formula & symmetry & functional & result \\
\hline
AlCo$_4$Mn$_3$ & I4/mmm, No. 139 & DFT-r2SCAN & unscreened plasma energy of free electrons 2.46 eV; least unscreened plasma energy over polarisations 2.24 eV; sunlight absorbed by an opaque piece 45 %; daylight through a 10 nm film 19 %; mean interband ε2 from 800 to 2500 nm 38 \\
Mo$_3$WVTa & P2$_1$/m, No. 11 & DFT-r2SCAN & unscreened plasma energy of free electrons 6.54 eV; least unscreened plasma energy over polarisations 6.24 eV; lowest plasmon 15.47 eV; plasmonic quality −ε1/ε2 at 633 nm 0.06; sunlight absorbed by an opaque piece 34 %; daylight through a 10 nm film 16 % \\
AuSb$_2$P & Pmm2, No. 25 & DFT-r2SCAN & unscreened plasma energy of free electrons 6.81 eV; least unscreened plasma energy over polarisations 6.20 eV; lowest plasmon 15.50 eV; plasmonic quality −ε1/ε2 at 633 nm 0.53; sunlight absorbed by an opaque piece 28 %; daylight through a 10 nm film 17 % \\
Ni$_7$Ge$_2$Si & I4/mmm, No. 139 & DFT-r2SCAN & unscreened plasma energy of free electrons 4.17 eV; least unscreened plasma energy over polarisations 4.05 eV; lowest plasmon 18.43 eV; plasmonic quality −ε1/ε2 at 633 nm 0.55; sunlight absorbed by an opaque piece 37 %; daylight through a 10 nm film 28 % \\
In$_4$Rh$_2$YLa & Amm2, No. 38 & DFT-r2SCAN & unscreened plasma energy of free electrons 3.67 eV; least unscreened plasma energy over polarisations 3.48 eV; lowest plasmon 12.49 eV; sunlight absorbed by an opaque piece 45 %; daylight through a 10 nm film 25 %; width of hyperbolic range 0.00 eV \\
Cu$_{10}$HfY & Pmmm, No. 47 & DFT-r2SCAN & unscreened plasma energy of free electrons 5.10 eV; least unscreened plasma energy over polarisations 4.26 eV; lowest plasmon 13.10 eV; plasmonic quality −ε1/ε2 at 633 nm 0.71; sunlight absorbed by an opaque piece 30 %; daylight through a 10 nm film 34 % \\
Ti4MnBe3 & P4/mmm & DFT-r2SCAN & unscreened plasma energy of free electrons 2.71 eV; least unscreened plasma energy over polarisations 1.54 eV; lowest plasmon 7.41 eV; sunlight absorbed by an opaque piece 45 %; daylight through a 10 nm film 16 %; width of hyperbolic range 0.00 eV \\
Fe$_5$Si & Cmmm, No. 65 & DFT-r2SCAN & unscreened plasma energy of free electrons 5.14 eV; least unscreened plasma energy over polarisations 4.79 eV; lowest plasmon 18.54 eV; plasmonic quality −ε1/ε2 at 633 nm 0.19; sunlight absorbed by an opaque piece 39 %; daylight through a 10 nm film 26 % \\
BiPd$_{12}$Y$_3$ & P4/mmm, No. 123 & DFT-r2SCAN & unscreened plasma energy of free electrons 3.14 eV; least unscreened plasma energy over polarisations 2.72 eV; lowest plasmon 9.43 eV; sunlight absorbed by an opaque piece 47 %; daylight through a 10 nm film 20 %; width of hyperbolic range 0.00 eV \\
AuAgCuPt & P4mm, No. 99 & DFT-r2SCAN & unscreened plasma energy of free electrons 6.83 eV; least unscreened plasma energy over polarisations 6.04 eV; plasmonic quality −ε1/ε2 at 633 nm 0.62; sunlight absorbed by an opaque piece 30 %; daylight through a 10 nm film 27 %; width of hyperbolic range 0.00 eV \\
Cu$_4$Ca$_3$Si$_4$ & Immm, No. 71 & DFT-r2SCAN & unscreened plasma energy of free electrons 4.50 eV; least unscreened plasma energy over polarisations 3.85 eV; lowest plasmon 14.50 eV; plasmonic quality −ε1/ε2 at 633 nm 0.42; sunlight absorbed by an opaque piece 42 %; daylight through a 10 nm film 47 % \\
Pt$_2$Ti$_2$Y & I4/mmm, No. 139 & DFT-r2SCAN & unscreened plasma energy of free electrons 3.85 eV; lowest plasmon 12.37 eV; sunlight absorbed by an opaque piece 48 %; daylight through a 10 nm film 28 %; width of hyperbolic range 0.00 eV; mean interband ε2 from 800 to 2500 nm 25 \\
InRhMg$_2$ & P6$_3$/mmc, No. 194 & DFT-r2SCAN & unscreened plasma energy of free electrons 5.70 eV; least unscreened plasma energy over polarisations 5.03 eV; lowest plasmon 12.85 eV; plasmonic quality −ε1/ε2 at 633 nm 0.09; sunlight absorbed by an opaque piece 36 %; daylight through a 10 nm film 32 % \\
Al$_3$Ru$_4$Hf & Pmmm, No. 47 & DFT-r2SCAN & unscreened plasma energy of free electrons 5.33 eV; least unscreened plasma energy over polarisations 4.46 eV; lowest plasmon 19.44 eV; sunlight absorbed by an opaque piece 45 %; daylight through a 10 nm film 41 %; width of hyperbolic range 0.00 eV \\
ZnNi$_3$Zr$_2$ & P6$_3$/mmc, No. 194 & DFT-r2SCAN & unscreened plasma energy of free electrons 3.27 eV; least unscreened plasma energy over polarisations 3.11 eV; lowest plasmon 15.49 eV; plasmonic quality −ε1/ε2 at 633 nm 0.18; sunlight absorbed by an opaque piece 35 %; daylight through a 10 nm film 17 % \\
Ga$_6$Mg$_6$Ca & Immm, No. 71 & DFT-r2SCAN & unscreened plasma energy of free electrons 6.50 eV; least unscreened plasma energy over polarisations 4.55 eV; lowest plasmon 12.73 eV; plasmonic quality −ε1/ε2 at 633 nm 1.3; sunlight absorbed by an opaque piece 19 %; daylight through a 10 nm film 20 % \\
GaMoZr & Imma, No. 74 & DFT-r2SCAN & unscreened plasma energy of free electrons 4.27 eV; least unscreened plasma energy over polarisations 4.04 eV; lowest plasmon 18.81 eV; plasmonic quality −ε1/ε2 at 633 nm 0.10; sunlight absorbed by an opaque piece 40 %; daylight through a 10 nm film 19 % \\
Sc3S & Cmcm & DFT-r2SCAN & unscreened plasma energy of free electrons 2.25 eV; least unscreened plasma energy over polarisations 0.79 eV; lowest plasmon 11.59 eV; sunlight absorbed by an opaque piece 51 %; daylight through a 10 nm film 33 %; width of hyperbolic range 0.06 eV \\
Al$_2$Cu$_5$Si & I4/mmm, No. 139 & DFT-r2SCAN & unscreened plasma energy of free electrons 7.49 eV; least unscreened plasma energy over polarisations 7.28 eV; lowest plasmon 17.39 eV; plasmonic quality −ε1/ε2 at 633 nm 1.1; sunlight absorbed by an opaque piece 27 %; daylight through a 10 nm film 26 % \\
YBaB$_{12}$ & P4/mmm, No. 123 & DFT-r2SCAN & unscreened plasma energy of free electrons 4.01 eV; least unscreened plasma energy over polarisations 3.26 eV; lowest plasmon 1.51 eV; width of clear window above plasmon 0.78 eV; sunlight absorbed by an opaque piece 59 %; daylight through a 10 nm film 78 % \\
Al$_2$AuPd$_2$ & Cmc2$_1$, No. 36 & DFT-r2SCAN & unscreened plasma energy of free electrons 5.60 eV; least unscreened plasma energy over polarisations 4.76 eV; lowest plasmon 16.89 eV; plasmonic quality −ε1/ε2 at 633 nm 0.48; sunlight absorbed by an opaque piece 34 %; daylight through a 10 nm film 37 % \\
In$_2$Ir$_3$La$_5$ & I2$_1$3, No. 199 & DFT-r2SCAN & unscreened plasma energy of free electrons 1.68 eV; lowest plasmon 11.63 eV; sunlight absorbed by an opaque piece 49 %; daylight through a 10 nm film 27 %; mean interband ε2 from 800 to 2500 nm 30 \\
Zn$_2$AuIr & P4/mmm, No. 123 & DFT-r2SCAN & unscreened plasma energy of free electrons 5.11 eV; least unscreened plasma energy over polarisations 4.60 eV; lowest plasmon 13.79 eV; sunlight absorbed by an opaque piece 42 %; daylight through a 10 nm film 25 %; width of hyperbolic range 0.00 eV \\
V4CoIr5 & P4/mmm & DFT-r2SCAN & unscreened plasma energy of free electrons 6.08 eV; least unscreened plasma energy over polarisations 4.43 eV; sunlight absorbed by an opaque piece 34 %; daylight through a 10 nm film 12 %; width of hyperbolic range 0.00 eV; mean interband ε2 from 800 to 2500 nm 40 \\